DFT results

Within r2SCAN, a Zn atom (bonded to 4 O at 1.95 to 2.04 Å) in amorphous In-Zn oxide (In:Zn = 1:5) (defect-free, quenched sample 3) (remark: such values missed their lab check; a learned potential made the glass) is found to have a nuclear quadrupole coupling constant C_Q of ⁶⁷Zn of 16.0 MHz and a quadrupolar asymmetry parameter η_Q of 0.18.
Within r2SCAN, a Zn atom (bonded to 4 O at 1.91 to 2.11 Å) in amorphous gallium-zinc oxide (1:1 Ga:Zn) (defect-free, melt-quenched sample 5) (remark: such values missed their lab check; a learned potential made the glass) is found to have a nuclear quadrupole coupling constant C_Q of ⁶⁷Zn of 33.3 MHz and a quadrupolar asymmetry parameter η_Q of 0.46.
A Zn atom (bonded to 4 O at 1.90 to 2.11 Å) in amorphous indium-zinc oxide (1:2 In:Zn) (defect-free, melt-quenched sample 7) was studied in r2SCAN (remark: such values missed their lab check; a learned potential made the glass), where its nuclear quadrupole coupling constant C_Q of ⁶⁷Zn equals 27.0 MHz and its quadrupolar asymmetry parameter η_Q equals 0.77.
Within HSE06 on r2SCAN geometries, a Zn atom (bonded to 4 O at 1.92 to 2.03 Å) in amorphous Ga-Zn oxide (Ga:Zn = 1:5) (defect-free, quenched sample 6) (remark: such values missed their lab check; a learned potential made the glass) is found to have a nuclear quadrupole coupling constant C_Q of ⁶⁷Zn of 11.2 MHz.